r²SCAN predicts that the Pt-Au compound PtAu5 (P-62m) has an average volume per atom of 17.2 A^3/atom.
GGA-PBEsol gives the V-Fe-Ni compound V2Fe3Ni4 (C2/m) (remark: doubtful) an average volume per atom of 10.9 A^3/atom.
SCAN gives VMo2TaSe8 (P3m1) a density of states N(E) averaged over approximately EF ± 0.4 eV of 0.196 states/eV per atom, an electron spin polarization in an energy window around EF of -8.02 % and a largest single-site spin moment (m_max) of 1.163 Bohr magnetons.
vdW-DF2 gives the Cu-Ni-Sn compound Cu2Ni3Sn2 (C2/m) (at 6 GPa) a density of states N(E) averaged over approximately EF ± 0.2 eV of 0.602 states/eV per atom.
r²SCAN gives SrSiO3 (Pm-3m) (-0.5% (001) biaxial strain) an E(ε) − E(0) of 0.654 meV atom⁻¹ and a mean in-plane normal stress in the tension-positive convention of -1.865 GPa.
GGA-PBEsol predicts that MgMnSTe (P4/mmm) (remark: not the ground state) has an average volume per atom of 20.6 A^3/atom.
r²SCAN predicts that strontium lithium copper phosphide (Sr2LiCuP2) (Pmm2) has a ΔHf of -1.00 eV atom⁻¹.
GGA-PBEsol predicts that Sc3In2Al2N7 (R3m) has a calculated smallest direct gap of 1.365 eV.
MACE-MPA-0 (machine-learned potential) predicts that lead tin zirconium oxide (Pb2SnZrO6) (P4/mmm) has a softest optical mode frequency at q = 0 (negative if unstable) of -124.2 cm-1.
r²SCAN predicts that ScPO4 (Cmcm) has a calculated smallest direct gap of 4.176 eV.
r²SCAN-L gives yttrium nitride (Y5N) (R-3m) (under uniaxial strain of -2.25% in the [1-100] direction) a calculated E_gap of 0.00 eV.
r²SCAN gives LaMnAl6 (P4/mmm) (spins ferromagnetic) an average volume per atom of 19.6 A^3/atom.
vdW-DF gives tin zirconium bromide (SnZrBr6) (C2/m) (remark: without LO-TO splitting) a highest-frequency Γ mode without LO–TO splitting of 203 cm-1.
r²SCAN-L gives vanadium rhenium sulfide (V2ReS6) (Cm) (under uniaxial strain of +1.5% in the [010] direction) a density of states N(E) averaged over approximately EF ± 0.2 eV of 0.443 states/eV per atom.
GGA-PBEsol gives Bi4SiSe8 (F-43m) a calculated smallest direct gap of 1.306 eV.
r²SCAN+D3(BJ) gives titanium tin platinum selenide (TiSnPtSe6) (P3m1) (under uniaxial strain of -1% in the [1-100] direction) an E_onset (α = 10 μm⁻¹) of 1.342 eV, a reflectance (589 nm) of 43.98 %, a RI at 589 nm of 3.806, a k at 589 nm of 2.019, a RI at 193 nm of 2.332 and a k at 193 nm of 2.032.
GAM gives Hf7Co6 (R-3m) (on the lattice of Nb7Co6) a density of states N(E) averaged over approximately EF ± 0.4 eV of 0.962 states/eV per atom.
HSE gives calcium niobium sulfide (CaNb2S6) (C2/m) (under uniaxial strain of -1% in the [100] direction) a cell length a of 11.80 Å, a cell length b of 4.618 Å, a cell parameter along the c axis of 8.834 Å, a mass per unit volume of 3.180 g cm⁻³, an avg. NN distance rNN of 2.354 Å and a min. Nb–1NN distance of 2.243 Å.
HSE12s predicts that the Ru-Pt-Ni compound RuPt6Ni (P4/mmm) (lattice parameters set to RuIr6Ni values) has a calculated E_gap of 0.00 eV.
HSE gives Cu2FeGeSe4 (Pmn2_1) (remark: not the ground state) a largest single-site spin moment (m_max) of 3.449 Bohr magnetons.
PBEsol+DMFT predicts that the Ti-Ru-Ir compound Ti3Ru2Ir (I4/mmm) ((001) biaxial strain, ε∥ = +2.4%, ε⊥ = 0) has a calculated E_gap of 0.00 eV.
r²SCAN predicts that the Co-Pt-Zn compound CoPt5Zn4 (P4/mmm) (-0.5% (001) biaxial strain) has a magnetic moment of 0.25 μB per atom.
r²SCAN+D4 gives C12H14N4O6Zn (P-1) (at 1 GPa) (remark: doubtful) a hole effective mass (harmonic mean over directions) of 2.571 m0.
r²SCAN gives the Ir-Ni compound Ir5Ni3 (I-4m2) (-2.4% (001) biaxial strain) a (001) out-of-plane strain of 2.586 %.
PET-OMat-S (machine-learned potential) predicts that Co2Pd3Mn4 (C2/m) has a softest optical mode frequency at q = 0 (negative if unstable) of 97.20 cm-1.
MEAM (force field) gives the Co-Pt compound CoPt7 (Fm-3m) (-1% (001) biaxial strain) an average volume per atom of 14.6 A^3/atom.
GGA-PBEsol predicts that Cd8S5SeTe2 (P2/m) has a ΔHf of -0.41 eV atom⁻¹.
rev-vdW-DF2 gives TaMn2S6 (C2/m) (no spin) a calculated E_gap of 0.00 eV.
HSE06+BSE gives barium bismuth oxide (Ba2Bi2O7) (C2/m) a binding energy of the first direct exciton of 1.162 eV, a spectral position of the lowest-energy bright exciton of 1.763 eV and an E_onset (α = 10 μm⁻¹) of 1.757 eV.
PBEsol+U predicts that Ba2NiO4 (Fd-3m) has a magnetic moment of 0.57 μB per atom.
GGA-PBEsol gives calcium nickel silicide (CaNiSi2) (Cmcm) a softest optical mode frequency at q = 0 (negative if unstable) of 120.7 cm-1.
LDA gives MnRh2Si (Fm-3m) a density of states N(E) averaged over approximately EF ± 0.2 eV of 0.583 states/eV per atom, an average electron speed at the Fermi level of 3.436 10⁵ m/s, an electron spin polarization in an energy window around EF of -12.26 % and a largest single-site spin moment (m_max) of 3.382 Bohr magnetons.